Computed values

According to DFT-r2SCAN, an In atom (bonded to 5 O; to 6 O without the defect; 2.25 Å from the defect) at an O vacancy (charge 0; the missing O was bonded to 2 In and 1 Ga; nearest metals In at 1.8 Å, In at 2.3 Å, Ga at 2.6 Å, Ga at 3.0 Å and Ga at 3.3 Å) in amorphous oxide with a metal composition of In:Ga:Zn = 3:2:1 (remark: not checked against measurements; a learned potential made the glass; it may ionize in a larger cell; with the core hole its sign may differ) has an In 1s XPS binding energy shift (initial-state approximation) referenced to the mean of all In sites in the defect-free film of 0.40 eV and an initial-state In 1s core-level shift (CLS) from the same atom's binding energy in the pristine structure of 0.40 eV. According to DFT-r2SCAN, an In atom (bonded to 6 O; 3.41 Å from the defect) at interstitial H (charge +1; as a hydroxyl; nearest metals In at 2.6 Å, In at 2.6 Å, In at 2.7 Å, In at 3.1 Å and In at 3.3 Å) in am-In2O3 (remark: not checked against measurements; a learned potential made the glass; without the cell's charged background, about 0.2 eV higher per unit of positive charge; with the core hole its sign may differ) has an In 1s XPS binding energy shift (initial-state approximation) referenced to the mean of all In sites in the defect-free film of 0.12 eV and an initial-state In 1s core-level shift (CLS) from the same atom's binding energy in the pristine structure of 0.15 eV. According to DFT-r2SCAN, an In atom (bonded to 5 O; 2.76 Å from the defect) at interstitial H (charge -1; as a hydroxyl; nearest metals Zn at 2.3 Å, Ga at 2.3 Å, In at 2.6 Å, In at 2.8 Å and In at 2.8 Å) in low-density a-InGaZnO4 model with ρ = 4.75 g·cm⁻³ (remark: not checked against measurements; a learned potential made the glass; it may ionize in a larger cell; metals trap two of the electrons, and in HSE06 such forms are almost never as stable as charge +1; includes a lasting rearrangement of the glass; without the cell's charged background, about 0.2 eV higher per unit of positive charge; with the core hole its sign may differ) has an In 1s XPS binding energy shift (initial-state approximation) referenced to the mean of all In sites in the defect-free film of 0.31 eV and an initial-state In 1s core-level shift (CLS) from the same atom's binding energy in the pristine structure of -0.04 eV. According to DFT-r2SCAN, an In atom (bonded to 6 O; to 5 O without the defect; 3.33 Å from the defect) at interstitial H (charge -1; as H on metal; nearest metals Zn at 1.7 Å, Zn at 1.7 Å, Zn at 1.8 Å, In at 2.9 Å and Zn at 3.3 Å) in amorphous In-Ga-Zn oxide (In:Ga:Zn = 5:1:6) (remark: not checked against measurements; a learned potential made the glass; usually not the lowest form at this charge; includes a lasting rearrangement of the glass; without the cell's charged background, about 0.2 eV higher per unit of positive charge; with the core hole its sign may differ) has an In 1s XPS binding energy shift (initial-state approximation) referenced to the mean of all In sites in the defect-free film of 0.32 eV and an initial-state In 1s core-level shift (CLS) from the same atom's binding energy in the pristine structure of -0.09 eV. At the DFT-r2SCAN level, an In atom (bonded to 5 O; 3.80 Å from the defect) at an O vacancy (charge +2; the missing O was bonded to 1 In, 1 Ga and 2 Zn; nearest metals Zn at 2.1 Å, In at 2.5 Å, Ga at 2.6 Å, Zn at 2.7 Å and Zn at 3.5 Å) in amorphous oxide with a metal composition of In:Ga:Zn = 4:2:3 (remark: not checked against measurements; a learned potential made the glass; includes a lasting rearrangement of the glass; without the cell's charged background, about 0.2 eV higher per unit of positive charge; with the core hole its sign may differ) shows an In 1s XPS binding energy shift (initial-state approximation) referenced to the mean of all In sites in the defect-free film of 0.06 eV and an initial-state In 1s core-level shift (CLS) from the same atom's binding energy in the pristine structure of 0.18 eV. At the DFT-r2SCAN level, an In atom (bonded to 6 O; 3.48 Å from the defect) at interstitial H (charge -1; as a hydroxyl; nearest metals In at 2.6 Å, In at 2.6 Å, Zn at 2.7 Å, In at 2.7 Å and In at 2.9 Å) in amorphous In-Zn oxide (In:Zn = 1:1) (remark: not checked against measurements; a learned potential made the glass; it may ionize in a larger cell; metals trap two of the electrons, and in HSE06 such forms are almost never as stable as charge +1; without the cell's charged background, about 0.2 eV higher per unit of positive charge; with the core hole its sign may differ) shows an In 1s XPS binding energy shift (initial-state approximation) referenced to the mean of all In sites in the defect-free film of -0.01 eV and an initial-state In 1s core-level shift (CLS) from the same atom's binding energy in the pristine structure of -0.05 eV. According to DFT-r2SCAN, an In atom (bonded to 5 O; to 6 O without the defect; 2.23 Å from the defect) at an O vacancy (charge +2; the missing O was bonded to 2 In and 2 Ga; nearest metals In at 2.2 Å, In at 2.5 Å, Ga at 2.5 Å, Ga at 2.6 Å and In at 3.0 Å) in amorphous oxide with a metal composition of In:Ga:Zn = 2:1:1 (remark: not checked against measurements; a learned potential made the glass; includes a lasting rearrangement of the glass; without the cell's charged background, about 0.2 eV higher per unit of positive charge; with the core hole its sign may differ) has an In 1s XPS binding energy shift (initial-state approximation) referenced to the mean of all In sites in the defect-free film of 0.13 eV and an initial-state In 1s core-level shift (CLS) from the same atom's binding energy in the pristine structure of 0.33 eV. According to DFT-r2SCAN, an In atom (bonded to 4 O and 1 H; to 5 O without the defect; 1.95 Å from the defect) at interstitial H (charge -1; as H on metal; nearest metals In at 1.9 Å, In at 1.9 Å, In at 2.4 Å, Zn at 2.7 Å and In at 3.0 Å) in amorphous oxide with a metal composition of In:Ga:Zn = 10:1:1 (remark: not checked against measurements; a learned potential made the glass; usually not the lowest form at this charge; without the cell's charged background, about 0.2 eV higher per unit of positive charge; with the core hole its sign may differ) has an In 1s XPS binding energy shift (initial-state approximation) referenced to the mean of all In sites in the defect-free film of 0.40 eV and an initial-state In 1s core-level shift (CLS) from the same atom's binding energy in the pristine structure of 0.38 eV. At the DFT-r2SCAN level, an In atom (bonded to 6 O; 4.00 Å from the defect) at an O vacancy (charge 0; the missing O was bonded to 3 In and 1 Ga; nearest metals In at 2.1 Å, In at 2.1 Å, Ga at 2.2 Å, In at 2.4 Å and In at 2.6 Å) in amorphous oxide with a metal composition of In:Ga:Zn = 3:1:1 (remark: not checked against measurements; a learned potential made the glass; it may ionize in a larger cell; with the core hole its sign may differ) shows an In 1s XPS binding energy shift (initial-state approximation) referenced to the mean of all In sites in the defect-free film of 0.04 eV and an initial-state In 1s core-level shift (CLS) from the same atom's binding energy in the pristine structure of 0.28 eV. According to DFT-r2SCAN, an In atom (bonded to 6 O; 3.76 Å from the defect) at an O vacancy holding one H (charge -1; as H on metal; the missing O was bonded to 3 In and 1 Ga; nearest metals In at 1.7 Å, Ga at 2.2 Å, In at 2.2 Å, Ga at 2.5 Å and Ga at 3.5 Å) in In-Ga-O in the amorphous phase (In:Ga at. ratio 2:1) (remark: not checked against measurements; a learned potential made the glass; metals trap two of the electrons, and in HSE06 such forms are almost never as stable as charge +1; without the cell's charged background, about 0.2 eV higher per unit of positive charge; with the core hole its sign may differ) has an In 1s XPS binding energy shift (initial-state approximation) referenced to the mean of all In sites in the defect-free film of -0.37 eV and an initial-state In 1s core-level shift (CLS) from the same atom's binding energy in the pristine structure of -0.31 eV. At the DFT-r2SCAN level, an In atom (bonded to 5 O; to 6 O without the defect; 3.58 Å from the defect) at an O vacancy (charge 0; the missing O was bonded to 4 In; nearest metals In at 1.9 Å, In at 2.1 Å, In at 2.3 Å, In at 3.0 Å and Ga at 3.2 Å) in In-Ga-O in the amorphous phase (In:Ga at. ratio 3:1) (remark: not checked against measurements; a learned potential made the glass; it may ionize in a larger cell; with the core hole its sign may differ) shows an In 1s XPS binding energy shift (initial-state approximation) referenced to the mean of all In sites in the defect-free film of 0.24 eV and an initial-state In 1s core-level shift (CLS) from the same atom's binding energy in the pristine structure of 0.12 eV. According to DFT-r2SCAN, an In atom (bonded to 6 O; 3.16 Å from the defect) at interstitial H (charge -1; as H on metal; nearest metals Zn at 1.7 Å, In at 1.8 Å, Zn at 3.0 Å, In at 3.2 Å and In at 3.3 Å) in In-Zn-O in the amorphous phase (In:Zn at. ratio 2:1) (remark: not checked against measurements; a learned potential made the glass; usually not the lowest form at this charge; without the cell's charged background, about 0.2 eV higher per unit of positive charge; with the core hole its sign may differ) has an In 1s XPS binding energy shift (initial-state approximation) referenced to the mean of all In sites in the defect-free film of -0.05 eV and an initial-state In 1s core-level shift (CLS) from the same atom's binding energy in the pristine structure of 0.04 eV.